Compound	Symmetry	System	Functional	Result
TiNiZnIn	F-43m	-	WC	V/N 14.8 Å^3/atom
Ru$_3$CuAl$_6$	C2	iron substitutional on copper, 1 out of 4	SevenNet-0 (machine-learned potential)	substitutional energy -0.15 eV
La$_2$CuSn$_4$	Pm	-	DFT (PBEsol)	unit-cell parameter a 4.482 Å; lattice constant b 4.443 Å; density 7.522 g cm⁻³; average nearest-neighbour interatomic distance 2.825 Å; mean Cu–neighbor distance (5 nearest neighbors) 2.607 Å
ordered GaSe$_{0.5}$S$_{0.5}$	R3m	-	DFT-LDA	directionally averaged hole effective mass (harmonic mean) 0.273 m_0
ordered Si$_{3.5}$Ge$_{1.5}$C$_2$	P1	nitrogen substitutional on carbon (site 1 of 4), 1 out of 8	DFT (PBEsol)	density of electronic states g(E) within roughly 0.4 eV on either side of the Fermi level 0.170 states/eV per atom
Mg$_5$ZnO$_6$	Pmmm	nitrogen substitutional on oxygen (site 3 of 4), 1 out of 24	DFT-LDA	net spin magnetisation per cell 1 μB; max. atomic spin moment m$_s$ 0.395 μB
FeCo$_5$Ni$_{12}$	Cmmm	-	DFT (PBEsol)	unit-cell parameter a 10.40 Å; lattice constant b 10.48 Å; lattice parameter c 3.450 Å
CaAs2	Pnma	(010) surface, 3.8 Å film	DFT (PBEsol)	ionization energy 4.30 eV